Calculations on the gas-phase dissociative ionization e⁻ + MoF2Cl4 → MoFCl4 + F⁺ + 2 e⁻ with B2GP-PLYP-D3(BJ)//ωB97X-D3(BJ) (remark: not checked against measurements) yield a 0 K thermochemical limit for the reaction of 20.44 eV.
Calculations on an indium-on-magnesium substitution in rutile MgF2 [P42/mnm] with DFT-HSE06 (remark: this method missed its lab check) yield a highest stable charge state of 1 e and a lowest stable net charge of -1 e.
With DFT-r2SCAN, we obtain for an O atom (bonded to 1 In and 2 Zn; 3.78 Å from the defect) at interstitial H (charge +1; as a hydroxyl; nearest metals Zn at 2.5 Å, Zn at 2.5 Å, In at 2.8 Å, Zn at 3.4 Å and In at 3.5 Å) in low-density amorphous InGaZnO4 (5.53 g/cm³) (remark: not checked against measurements; a learned potential made the glass; without the cell's charged background, about 0.2 eV higher per unit of positive charge; with the core hole its sign may differ) an O 1s binding energy shift in the initial-state approximation, relative to the O mean in the pristine film of -0.16 eV and an O 1s BE shift (initial state only, same atom, defective minus pristine) of 0.23 eV.
With ωB97M-V/SMD//B3LYP-D4 with no outer waters, we obtain for the aqueous equilibrium [In(H2O)6]³⁺ + C6H6NO6³⁻ ⇌ [In(C6H6NO6)(H2O)3] + 3 H2O (ligand, in any protonation state: nitrilotriacetate) (remark: this method missed its lab check; the method's mean absolute error on like measurements is 8.1 log units) a log10 of the stability constant at 25 °C of 43.6 and a standard molar Gibbs energy of reaction at 25 °C of -248.7 kJ/mol.
With rev-vdW-DF2//r2SCAN+rVV10, we obtain for MoO2Cl2/r-SnO2(110) (clean) (molecular adsorption, coverage 0.78 nm⁻²) (remark: not checked against measurements; partly dissociated, with a bond stretched by over 18%; depends on the slab's thickness; at best metastable, as a reacted form is lower in r2SCAN+rVV10; a bond of the surface opens) an adsorbate binding energy E_b (more negative = stronger binding) of -1.62 eV.
With r2SCAN+rVV10, we obtain for the reaction Si-N + H2O → Si-OH + H-N of one molecule with one Si-N bond in amorphous SiCN:H dielectric whose H atomic fraction is 21% (represented by Si46N32C26H28) (at one 1.84 Å bond picked for a low transition state, with the attacked Si bonded to 1 N and 3 C, and the leaving N to 3 Si at angles of 84° and 132° to the bond, at the transition state) (remark: the glass is a bond-switching model) a magnitude of the imaginary frequency with all other glass atoms fixed of 411 cm⁻¹, a Si···N separation of the attacked centre and the leaving atom of 2.25 angstrom, a distance from the molecule-derived O to the attacked Si site of 1.83 angstrom, a distance d(O–H) between the molecule's O and the H being transferred of 1.03 angstrom and a r(leaving N···transferred H) of 1.59 angstrom.
With r2SCAN+rVV10//rev-vdW-DF2, we obtain for c-CH2CH2CH2CHCHCH/Ru(0001) (remark: the same calculation in rev-vdW-DF2 missed its lab check) an E_f (vs. CH4(g), H2(g)) of 4.12 eV.
Calculations on an isolated pair of neutral Br and Lu atoms (lowest electronic state found, head-on collision, by centre-of-mass energy) with scalar-relativistic Hartree-Fock (remark: not checked against measurements) yield a closest-approach distance at 1000 eV of 0.674 angstrom and a closest-approach distance at 3000 eV of 0.4968 angstrom.
With harmonic transition-state theory on optB88-vdW//rev-vdW-DF2, we obtain for the formation of Al* and N(CH3)3* from Al(N(CH3)3)* over the Al-terminated (110) facet of Al3Ta (remark: the same calculation in rev-vdW-DF2 missed its lab check on barriers) a log10 of the forward rate constant in s⁻¹ at 200 °C of 11.2, a log10 of the forward rate constant in s⁻¹ at 300 °C of 11.5, a log10 of the forward rate constant in s⁻¹ at 400 °C of 11.7 and a log10 k_b (s⁻¹ per site, unit coverages) at 300 °C of 7.9.
Calculations on a substrate-free ZrO2 film with a thickness of 6 cation layers, cut parallel to the (001) plane of the polar Pca21 crystal (polar direction c, 27 Å² surface cell with 1 F⁻ attached to the positive face and 1 O exchanged for F on the negative face) with r2SCAN+rVV10 (remark: not checked against measurements) yield an effective coordination number (ECN) in cation layer 1, counting from the positively polarised face of 5.4, an effective coordination number (ECN) in cation layer 2, counting from the positively polarised face of 6.9, an effective coordination number (ECN) in cation layer 3, counting from the positively polarised face of 6.8, an effective coordination number (ECN) in cation layer 4, counting from the positively polarised face of 6.8, an effective coordination number (ECN) in cation layer 5, counting from the positively polarised face of 6.6 and an effective coordination number (ECN) in cation layer 6, counting from the positively polarised face of 5.7.
With DFT-r2SCAN, we obtain for the hydrogen interstitial in c-BN (charge +1, Cs symmetry, atom: the defect's H, with 1 N and 1 B as neighbours) an Einstein wavenumber ν̃_E in the stiffest direction with the remaining atoms held fixed of 3424 cm⁻¹, a ν̃_E (intermediate-stiffness axis, all other atoms fixed) of 1356 cm⁻¹ and a ν̃_E (softest axis, all other atoms fixed) of 728 cm⁻¹.
Calculations on the etch step (*Ge)SiCl3 → *GeCl + SiCl2(g) (SiCl2 leaving; once the site has reacted with 2 HCl) on (2×1) Si0.5Ge0.5(100) with one chlorine atom chemisorbed on each atom of the surface dimers (starting coordination of the Si site: 3 Cl at 2.03, 2.03, 2.04 Å + 1 Ge at 2.43 Å, scissile bonds 2.03 and 2.43 Å, A_cell = 1.22 nm²) with rev-vdW-DF2//r2SCAN+rVV10 (remark: r2SCAN+rVV10 missed its lab check on barriers; includes the strain of a crowded layer; one random arrangement of the alloy) yield an activation energy barrier of 1.63 eV.
With LAK ΔSCF on r2SCAN geometries, we obtain for an In atom (with a share of the trapped electrons; neighbours O at 2.16, 2.20, 2.30 and 2.37 Å; nearest metal In at 2.81 Å; 4.07 Å from the defect) at interstitial H (charge -1; as a hydroxyl; nearest metals In at 2.6 Å, In at 2.7 Å, In at 3.0 Å, In at 3.0 Å and In at 3.1 Å) in amorphous 3:1:2 indium-gallium-zinc oxide (remark: not checked against measurements; a learned potential made the glass; the structure isn't a minimum in HSE06; it may ionize in a larger cell; metals trap two of the electrons, and in HSE06 such forms are almost never as stable as charge +1; includes a lasting rearrangement of the glass; without the cell's charged background, about 0.2 eV higher per unit of positive charge) an In 3d core-level binding energy shift relative to the In average in the defect-free film of -0.49 eV.
Calculations on a Zn atom (bonded to 4 O; 2.84 Å from the defect) at an O vacancy (charge +2; the missing O was bonded to 1 In and 4 Zn; nearest metals Zn at 2.0 Å, Zn at 2.0 Å, In at 2.3 Å, Zn at 2.8 Å and Zn at 2.9 Å) in amorphous In-Zn mixed oxide with a molar In-to-Zn ratio of 1:3 with LAK on r2SCAN geometries (remark: such values missed their lab check; a learned potential made the glass) yield a ⁶⁷Zn NMR quadrupolar coupling parameter C_Q of 24.1 MHz.
With HSE06 on r2SCAN geometries, we obtain for an H atom (neighbours Zn at 1.65 Å (which has 3 O), Zn at 2.11 Å (4 O); nearest O at 2.37 and 2.55 Å) with the most spin in its sphere at interstitial H (charge 0; as H on metal; nearest metals Zn at 1.6 Å, Zn at 2.1 Å, Zn at 2.8 Å, Zn at 3.2 Å and In at 3.3 Å) in amorphous 1:1:2 indium-gallium-zinc oxide (remark: a learned potential made the glass; the structure isn't a minimum in HSE06; this form is never the stable one in HSE06) a site-projected s spin magnetisation (PAW sphere) of 0.228 electrons.
With r2SCAN+rVV10, we obtain for the ligand transfer O* + MoF6 → O-MoF5* + F*, which hands F to a top Al atom (originally bonded to 3 O) on clean α-Al2O3(0001) surface (cell area 1.37 nm²) (remark: not checked against measurements) a ΔE_ads before reaction (negative if bound) of -2.39 eV.